Simulation summary

Compound  Symmetry  Functional  Result
orthorhombic CuHg2GaTe4  Pmn21, #31  HSE06+D3  calculated minimum vertical gap between the valence and conduction bands 0.81 eV; calculated band gap including spin-orbit coupling 0.55 eV; mass density 7.32 g/cm^3; ΔE vs. competing phases 15 meV per atom
BaBi2Nb2O9  Cmc21  HSE06  calculated minimum vertical gap between the valence and conduction bands 3.66 eV
monoclinic Ba3Ga2O6  P21/c, #14  HSE06  calculated minimum vertical gap between the valence and conduction bands 4.83 eV
rhombohedral CaBi2Se4  R-3m, #166  HSE06  calculated minimum vertical gap between the valence and conduction bands 1.31 eV; calculated band gap including spin-orbit coupling 0.56 eV